DFT results

Within r2SCAN+D3(BJ)-ATM, ordered BeZnTe₀.₅Se₁.₅ (space group Pm, No. 6) is found to have a m_e* of 0.21 m_e.

Rb₂PdCd₂Cl₈ (space group C2/m, No. 12) was studied in PBEsol (remark: doubtful), where its m_e* equals 2.85 m_e.

Within optB88-vdW, ordered Na₁.₅Li₀.₅BeS₂ (space group Cm, No. 8) is found to have a m_e* of 0.34 m_e.

BeCdZn₃Se₅ (space group Imm2, No. 44) was studied in PBEsol, where its m_e* equals 0.11 m_e.

Within PBEsol, HfZr₂S₃Se₃ (space group P3m1, No. 156) is found to have a m_e* of 0.56 m_e.

In₅AlP₄As₂ (space group P3m1, No. 156) was studied in mTASK, where its m_e* equals 0.13 m_e.

Within PBEsol, Cu2HgO4 (space group I41/amd) is found to have a m_e* of 1.58 m_e.

Cu₃In₂ScO₆ (space group C2/m, No. 12) was studied in HSE06, where its m_e* equals 0.58 m_e.